Computed values

hexagonal MoWP2Br2 [P-6m2, hexagonal]
functional: rev-vdW-DF2
DOS near E$_{F}$ (about ±0.2 eV): 0.991 states/eV per atom

MoTiS$_{5}$ [Pmn2$_{1}$]
functional: DFT-PBEsol
remark: doubtful: the cell's symmetry or starting geometry may have kept it from a lower structure
formation energy: -0.53 eV atom⁻¹

PbTiPBr, two-dimensional structure, constrained to the ZrPbPBr lattice
functional: DFT-HSE06
largest local spin magnetic moment μ$_{spin}$: 1.077 μB

demicheleite-(I) (BiSI), under uniaxial strain of +1.5% in the [010] direction
functional: PET-OMAD-S+D3(BJ) (machine-learned potential)
E$_{strain}$: 0.621 meV/atom
uniaxial stress (+ tensile, − compressive): 0.485 GPa

ScCuNa$_{2}$F$_{6}$ [Fm$\bar{3}$m]
functional: r2SCANh
calculated energy gap: 1.26 eV

TiSi [P63/mmc]
functional: DFT (LDA)
mean carrier speed at the Fermi energy: 2.984 10⁵ m/s
structural energy difference relative to the Pnma form: 448.6 meV/atom

HgCd$_{2}$Te$_{3}$ [C222$_{1}$]
functional: MACE-MPA-0 (machine-learned potential)
volume per atom: 36.9 Å3/atom

LiPbCrF6 [P-31c]
functional: PBE+U
formation energy: -3.00 eV atom⁻¹